Calculated properties

Within PBEsol interface line-up with HSE06 oxide band edges, TiN on 2.4 nm HfO2 and 0.7 nm SiO2, cap plane with 1 Sc, contact plane with 4 W, second plane with 2 O is found to have a WF_eff of 4.49 eV.
Within PBEsol interface line-up with HSE06 oxide band edges, the HfN–HfO₂–SiO₂ heterostructure with 2.1 nm of HfO₂, 0.5 nm of SiO₂, an oxygen plane hosting 3 N and a contact plane hosting 4 Mo is found to have a WF_eff of 4.49 eV.
Within PBEsol interface line-up with HSE06 oxide band edges, TiC/HfO₂ (1.8 nm)/SiO₂ (0.7 nm) stack with 3 N in the O plane, 4 Al in the contact plane and 2 B in the second plane is found to have a WF_eff of 4.41 eV.
Within PBEsol interface line-up with HSE06 oxide band edges, TaC on 2.5 nm HfO2 and 0.5 nm SiO2, oxygen plane with 3 N, contact plane with 4 V is found to have a WF_eff of 4.37 eV.
the MoC-gated HfO₂/SiO₂ (2.5 nm/0.7 nm) dielectric stack with 2 Al on cap-plane sites was studied in PBEsol interface line-up with HSE06 oxide band edges, where its WF_eff equals 3.49 eV.